DFT-PBEsol gives the band of the Ge-N stretch of NH2 bonded to Ge (mixed with the wag of NH2 bonded to Ge; the higher in wavenumber of 2 such; one mode per cell) at the reacting site after the step NH3(g) → NH2* + H* (at the two atoms of one dimer (bare Ge and bare Ge)) on (2×1) Si(001) with H termination everywhere else (simulation cell of 2.4 nm²) (remark: the product may have lower forms) a harmonic wavenumber of 655 cm-1. DFT-PBEsol gives the band of the Hf-O stretch of OH bonded to Hf (one mode per cell) at the reacting site before the step Hf-O-H* + SiH3(NiPr2) → Hf-O-SiH3* + HNiPr2 (earlier: HfCl4 binds at O-H and loses Cl as HCl, then H2O replaces the grafted group's Cl with OH, releasing HCl (three times)) on SiO2(101) (α-cristobalite, 4.9 single silanols/nm²) (simulation cell of 1.6 nm²) (remark: such values missed their lab check in r2SCAN+rVV10; less sure, as it couples to atoms that were held) a harmonic wavenumber of 700 cm-1.